Computed values

Task: estimate the PET-OMAD-S (machine-learned potential) result for ε-Fe (-1.5% [11-20] uniaxial strain).
Answer: strain energy per atom 3.486 meV per atom and uniaxial tensile stress (negative in compression) -7.648 GPa

Q: What does PBEsol give for wurtzite CdS in P63mc (+3% uniaxial strain along [11-20], other dimensions held)?
A: The average nearest-neighbour interatomic distance is 2.540 Å, the shortest center-to-vertex distance in the Cd coordination polyhedron is 2.540 Å and the largest Cd–ligand distance in the first coordination shell is 2.547 Å.